Crystal; System; Theory; Remark; Result
H diffusing outward at the Si/Ti-terminated (131) surface of TiSi₂ in the C54 structure; axes a < b < c, 1.4 H atoms/nm², from its most stable site 2.15 to 4.3 Å deep to that up to 2.15 Å deep, no tunneling; RPBE + harmonic transition-state theory on rescaled rev-vdW-DF2 geometries and vibrations; not checked against measurements; "log10 of the rate coefficient in 1/s at 200 °C 10.0; log10 of the rate coefficient in 1/s at 300 °C 10.6; log10 of the rate coefficient in 1/s at 400 °C 11.0"
amorphous ZnSnO3; reaction Zn-O + NH3 → Zn-NH2 + H-O of one molecule with one Zn-O bond, at one 2.1 Å bond picked as typical, with the attacked Zn bonded to 6 O, and the leaving O to 3 Zn and 1 Sn at angles of 89°, 107° and 148° to the bond; transition-state theory on r2SCAN+rVV10; "not checked against measurements; a learned potential made the glass; other bonds change too; may be several orders of magnitude too high; the search is unsure in glasses with a metal; includes the molecule's move from another atom, where it may react more easily; no tunnelling or back reaction"; common logarithm of the rate constant in s⁻¹ at T = 25 °C, given a molecule neighboring the bond 5.9
penetration of atomic fluorine into the aluminum-terminated (100) surface of NiAl; most weakly bound F adatom at a coverage of 10.6 atoms/nm² (7 per cell), the rest remaining adsorbed, from its most stable surface site to its most stable subsurface site within 2.15 Å of the surface; BEEF-vdW + harmonic transition-state theory on rescaled rev-vdW-DF2 geometries and vibrations; "not checked against measurements; metastable, as a structure with a displaced host atom lies lower; a lower minimum on the outer side makes the barrier from there higher; rough, as the saddle is mainly a motion of other atoms; the saddle leads to a state with a displaced host atom"; "log10 of the rate coefficient in 1/s at 200 °C -8.7; log10 of the rate coefficient in 1/s at 300 °C -5.1; log10 of the rate coefficient in 1/s at 400 °C -2.6"
chlorine in-diffusion at the Al-terminated (001) surface of θ-CuAl₂; 1.4 Cl atoms/nm², from the lowest-energy site within 2.15 Å below the surface to the lowest-energy site at a depth of 2.15–5 Å; BEEF-vdW + harmonic transition-state theory on rescaled rev-vdW-DF2 geometries and vibrations; not checked against measurements; "log10 of the rate coefficient in 1/s at 200 °C 5.7; log10 of the rate coefficient in 1/s at 300 °C 6.9; log10 of the rate coefficient in 1/s at 400 °C 7.8"
glassy Hf₂Si₂O₅N₂; reaction Si-O + H2 → Si-H + H-O of one molecule with one Si-O bond, at one 1.59 Å bond picked as typical, with the attacked Si bonded to 2 O and 2 N, and the leaving O to 1 Si and 1 Hf at an angle of 171° to the bond; transition-state theory on r2SCAN+rVV10; "not checked against measurements; a learned potential made the glass; other bonds change too; may be several orders of magnitude too high; the search is unsure in glasses with a metal; the attacked bond doesn't fully break; no tunnelling or back reaction"; "common logarithm of the rate constant in s⁻¹ at T = 25 °C, given a molecule neighboring the bond -33.9; reaction rate per bond at 25 °C in equilibrium with a gas reservoir at 1 bar (log10 of the value in s⁻¹) -34.9"
S diffusion into the stepped Mo(321) surface; 1.8 sulfur atoms per square nanometre, from its most stable site on the surface to its most stable site 2.15 to 4.3 Å down; RPBE + harmonic transition-state theory on rescaled rev-vdW-DF2 geometries and vibrations; "not checked against measurements; rough, as the saddle is mainly a motion of other atoms; the saddle leads to a state with a displaced host atom"; "log10 of the rate coefficient in 1/s at 200 °C -57.3; log10 of the rate coefficient in 1/s at 300 °C -45.1; log10 of the rate coefficient in 1/s at 400 °C -36.6"
penetration of atomic fluorine into the silicon-terminated (021) surface of ZrSi₂; axes c < a < b, the most weakly bound atom of an adsorbed layer of 9.8 F atoms/nm² (6 per cell), with the others left on the surface, from its most stable site up to 2.58 Å deep to that 2.58 to 5.16 Å deep; rev-vdW-DF2 + harmonic transition-state theory; "not checked against measurements; metastable, as a structure with a displaced host atom lies lower; the saddle leads to a state with another adatom moved"; "log10 of the rate coefficient in 1/s at 200 °C 5.7; log10 of the rate coefficient in 1/s at 300 °C 7.0; log10 of the rate coefficient in 1/s at 400 °C 7.8"
outward hopping of atomic O at the Ru(10-11) facet; O_sub → O_ads between lowest-energy sites, starting depth ≤ 2.15 Å, weakest-bound of 7 adatoms per cell (10.6 nm⁻²), the rest coadsorbed; RPBE + harmonic transition-state theory on rescaled rev-vdW-DF2 geometries and vibrations; "not checked against measurements; a host atom moved far off its site"; "log10 of the rate coefficient in 1/s at 200 °C 9.7; log10 of the rate coefficient in 1/s at 300 °C 10.3; log10 of the rate coefficient in 1/s at 400 °C 10.7"